Computed values

crystal & space group & system & functional & remark & result \\
\hline
the gas-phase reaction [BH2I]2 → 2 BH2I & - & - & CCSD(T)//PBE0-D3(BJ) & not checked against measurements & Δ$_{diss}$H(298 K) 101.0 kJ/mol \\
RuAl & Pm-3m, #221 & phosphorus interstitial, energetically preferred site, P with 2 Al and 4 Ru neighbors & r2SCAN & - & q$_{Bader}$(P) -0.80 e; V$_{Bader}$(P) 13.3 Å^3 \\